{"formula": "a-InGaZnO4 at a low density of 5.24 g/cm³", "case": "O atom (bonded to 2 In and 2 Ga; to 2 In and 1 Ga without the defect; 3.34 Å from the defect) at interstitial H (charge +1; as a hydroxyl; nearest metals Ga at 2.4 Å, Ga at 2.6 Å, In at 2.8 Å, In at 3.1 Å and Zn at 3.3 Å)", "xc": "r²SCAN", "remark": "not checked against measurements; a learned potential made the glass; includes a lasting rearrangement of the glass; without the cell's charged background, about 0.2 eV higher per unit of positive charge; with the core hole its sign may differ", "initial-state O 1s binding-energy shift (relative to its element's mean in the defect-free film) [eV]": 0.67, "initial-state O 1s binding-energy shift (relative to the same atom without the defect) [eV]": 0.74}